{"formula": "methylated a-SiO2 (SiOCH model) with 2.8 Si-CH3 and 1.4 OH per nm²", "case": "bis(cyclopentadienyl)ruthenium adsorbed, supercell area of 1.45 nm²", "xc": "transition-state theory on r2SCAN+rVV10", "remark": "not checked against measurements; one patch of a glass that a learned potential made; the slab may have a lower form", "Arrhenius activation energy of molecular desorption (250 °C) [eV]": 0.64, "log10 of the prefactor of molecular desorption in s⁻¹ (250 °C)": 16.5, "log10 of the rate constant of molecular desorption in s⁻¹ (150 °C)": 8.8, "log10 of the rate constant of molecular desorption in s⁻¹ (250 °C)": 10.3, "log10 of the rate constant of molecular desorption in s⁻¹ (350 °C)": 11.3, "log10 of the rate constant of molecular desorption in s⁻¹ (450 °C)": 12.0}
{"formula": "amorphous Al2O3 with 7.2 OH/nm²", "case": "trichloro(cyclopentadienyl)hafnium adsorbed, supercell area of 1.11 nm²", "xc": "transition-state theory on optB88-vdW//r2SCAN+rVV10", "remark": "not checked against measurements; includes a surface proton's move; one patch of a glass that a learned potential made; the slab has a lower form", "Arrhenius activation energy of molecular desorption (250 °C) [eV]": 1.71, "log10 of the rate constant of molecular desorption in s⁻¹ (150 °C)": -1.4, "log10 of the rate constant of molecular desorption in s⁻¹ (250 °C)": 2.5, "log10 of the rate constant of molecular desorption in s⁻¹ (350 °C)": 5.1, "log10 of the rate constant of molecular desorption in s⁻¹ (450 °C)": 7.0}
{"formula": "bare W(110)", "case": "MoO2Cl2 adsorbed on a full inhibitor layer of acetic acid (bound by AcOH → C2H3O2* + ½ H2; 7.4 per nm²), 1.48 nm² cell", "xc": "transition-state theory on optB88-vdW//r2SCAN+rVV10", "remark": "not checked against measurements; the adsorbed precursor is ionized, so this holds only at about one per cell; with estimated vibrations", "Arrhenius activation energy of molecular desorption (400 °C) [eV]": 0.72, "log10 of the rate constant of molecular desorption in s⁻¹ (250 °C)": 9.4, "log10 of the rate constant of molecular desorption in s⁻¹ (400 °C)": 11.0, "log10 of the rate constant of molecular desorption in s⁻¹ (550 °C)": 12.0}
{"formula": "amorphous Si3N4 with 4.3×10¹⁴ cm⁻² NH2 and 4.3×10¹⁴ cm⁻² NH", "case": "hexamethyldisilazane adsorbed, supercell area of 1.16 nm²", "xc": "transition-state theory on optB88-vdW//r2SCAN+rVV10", "remark": "not checked against measurements; one patch of a glass that a learned potential made; the slab has a lower form", "Arrhenius activation energy of molecular desorption (250 °C) [eV]": 0.89, "log10 of the rate constant of molecular desorption in s⁻¹ (150 °C)": 7.6, "log10 of the rate constant of molecular desorption in s⁻¹ (250 °C)": 9.7, "log10 of the rate constant of molecular desorption in s⁻¹ (350 °C)": 11.0, "log10 of the rate constant of molecular desorption in s⁻¹ (450 °C)": 12.0}
{"formula": "Ru(0001) + (2×2)-O_hcp at θ = 1/4", "case": "MoOCl4 adsorbed, supercell area of 1.01 nm²", "xc": "transition-state theory on optB88-vdW//r2SCAN+rVV10", "remark": "not checked against measurements", "Arrhenius activation energy of molecular desorption (250 °C) [eV]": 2.86, "log10 of the rate constant of molecular desorption in s⁻¹ (150 °C)": -16.1, "log10 of the rate constant of molecular desorption in s⁻¹ (250 °C)": -9.5, "log10 of the rate constant of molecular desorption in s⁻¹ (350 °C)": -5.1, "log10 of the rate constant of molecular desorption in s⁻¹ (450 °C)": -2.0}
{"formula": "amorphous HfO2 with 6.7 OH/nm²", "case": "methoxo(methyl)bis(methylcyclopentadienyl)hafnium adsorbed on a full inhibitor layer of aniline (bound by aniline + OH* → C6H6N* + H2O; 4.2 per nm²), supercell area of 1.19 nm²", "xc": "transition-state theory on optB88-vdW//r2SCAN+rVV10", "remark": "not checked against measurements; one patch of a glass that a learned potential made; with estimated vibrations", "Arrhenius activation energy of molecular desorption (250 °C) [eV]": 0.90, "log10 of the rate constant of molecular desorption in s⁻¹ (150 °C)": 8.0, "log10 of the rate constant of molecular desorption in s⁻¹ (250 °C)": 10.1, "log10 of the rate constant of molecular desorption in s⁻¹ (350 °C)": 11.5}